Computed values

## Ga6AsN5 [P31m], Si dopant on a Ga site (site 2 of 3), on 1 of 18 sublattice sites
MACE-MPA-0+D3(BJ) (machine-learned potential) results
substitutional energy: -0.9 eV

## Al6PAs3Sb2 [P1], Ge dopant on an As site (site 3 of 3), on 1 of 6 sublattice sites
SevenNet-0+D3(BJ) (machine-learned potential) results
substitutional energy: 1.1 eV

## stannic sulfide [I41/amd], Br dopant on a S site, on 1 of 16 sublattice sites
rSCAN results
remark: doubtful: it includes the strain energy of another functional's geometry
substitutional energy: 0.1 eV

## K2AgBiSb2 [P-4m2], Hf dopant on a Bi site, on 1 of 4 sublattice sites
DFT (PBEsol) results
substitutional energy: -1.5 eV

## HgZnSeTe [R3m], In dopant on a Zn site, on 1 of 7 sublattice sites
DFT (PBE) results
substitutional energy: 0.4 eV

## Al2AsP [P-4m2], Te substituting for P, 1 in 8
DFT (PBE) results
remark: doubtful
substitutional energy: 1.5 eV

## α-trimanganese tetroxide, B dopant on an O site, on 1 of 16 sublattice sites
r2SCAN meta-GGA results
remark: not the ground state; doubtful: it includes the strain energy of another functional's geometry
substitutional energy: 5.8 eV

## Bi2InSbS2Te4, Mg dopant on a Bi site (site 2 of 2) in a sheet, on 1 of 4 sublattice sites
r2SCAN meta-GGA results
substitutional energy: -0.7 eV

## Li2Sr [Fd-3m], Na dopant on a Sr site, on 1 of 16 sublattice sites
PET-OMAD-S (machine-learned potential) results
substitutional energy: 0.1 eV

## nitratine (NaNO3) [R-3c], Li substituting for Na, 1 in 8
r2SCAN meta-GGA results
substitutional energy: 0.0 eV

## PdCd3 [Pm-3m], Co dopant on a Pd site, on 1 of 8 sublattice sites
RPBE results
remark: doubtful: it includes the strain energy of another functional's geometry
substitutional energy: 2.2 eV

## calcite-type strontium carbonate, Mg dopant on a Sr site, on 1 of 8 sublattice sites
DFT (PBEsol) results
substitutional energy: 1.6 eV

## MgZnO2 [I212121], Al substituting for Zn, under -1% of biaxial strain in the (100) plane, 1 in 8
DFT (PBEsol) results
remark: doubtful
substitutional energy: -2.4 eV

## CdHgSTe [R3m], Bi dopant on a Te site, on 1 of 7 sublattice sites
DFT (PBE) results
remark: doubtful: it includes the strain energy of another functional's geometry
substitutional energy: 1.6 eV

## Ti2CN [R-3m], B dopant on a N site, on 1 of 7 sublattice sites
DFT (PBEsol) results
substitutional energy: 2.9 eV

## carbon [I41/amd], substitutional Ga atom, biaxial ε_∥ = -1% on (001), doping level 1/32
DFT (PBEsol) results
substitutional energy: 8.3 eV

## SnSi3 [P-4m2], As substituting for Sn, 1 in 8
SevenNet-l3i5 (machine-learned potential) results
substitutional energy: 0.1 eV

## HfTiCl8 [P2], S dopant on a Cl site (site 4 of 4), on 1 of 24 sublattice sites
PBE+D3(BJ) results
substitutional energy: 2.4 eV

## α-LiSiNO, Mn dopant on a Li site, on 1 of 8 sublattice sites
DFT (PBEsol) results
substitutional energy: 4.3 eV

## HfTiNbN3 [C2], As dopant on a N site (site 2 of 3), on 1 of 15 sublattice sites
revPBE results
remark: doubtful: it includes the strain energy of another functional's geometry
substitutional energy: 4.8 eV

## Hf3ZrMo2N6 [R3], Nb dopant on a Zr site, on 1 of 4 sublattice sites
DFT (PBEsol) results
substitutional energy: 0.4 eV

## Ga3AlO6 [R3], Sn dopant on a Ga site (site 1 of 3), on 1 of 12 sublattice sites
DFT (PBEsol) results
remark: doubtful: it includes the strain energy of another functional's geometry
substitutional energy: 2.5 eV

## NbWS4 [P-6m2], Cl substituting for S (next to 3 W), 1 in 16
SevenNet-0 (machine-learned potential) results
remark: doubtful: it includes the strain energy of another functional's geometry
substitutional energy: 0.5 eV

## tetragonal tin(II) oxide, In dopant on a Sn site, on 1 of 16 sublattice sites
DFT-LDA results
remark: doubtful: it includes the strain energy of another functional's geometry
substitutional energy: 0.3 eV

## Sn5SiC6 [P31m], P dopant on a C site (site 3 of 3), on 1 of 18 sublattice sites
DFT (PBE) results
remark: doubtful: it includes the strain energy of another functional's geometry
substitutional energy: 0.8 eV

## molybdenum dinitride [P63/mmc], vanadium dopant on a Mo site, on 1 of 8 sublattice sites
DFT (PBEsol) results
substitutional energy: -0.4 eV

## wurtzite SiGe [P63mc], Sb dopant on a Ge site, on 1 of 18 sublattice sites
PET-OMat-S (machine-learned potential) results
substitutional energy: 0.7 eV

## InGaSe2 [P3m1], Al dopant on a Ga site (site 2 of 2), on 1 of 8 sublattice sites
PBE+D3(BJ) results
substitutional energy: -0.2 eV

## Cd4Zn2S3Se3 [P3m1], Br substituting for S (next to 1 Cd and 3 Zn), 1 in 9
PBE+D4 results
remark: doubtful: it includes the strain energy of another functional's geometry
substitutional energy: 0.8 eV

## Hf2Sn2S7Te [Cm], Sb dopant on a Hf site, on 1 of 4 sublattice sites
r2SCAN+rVV10 results
remark: doubtful: it includes the strain energy of another functional's geometry
substitutional energy: 4.4 eV

## In3GaAlSb5 [R3m], Pb dopant on an In site (site 2 of 3), on 1 of 12 sublattice sites
DFT (PBEsol) results
substitutional energy: 0.9 eV

## delafossite copper(I) aluminate [R-3m], Ge dopant on an Al site, on 1 of 7 sublattice sites
WC results
remark: doubtful: it includes the strain energy of another functional's geometry
substitutional energy: 5.8 eV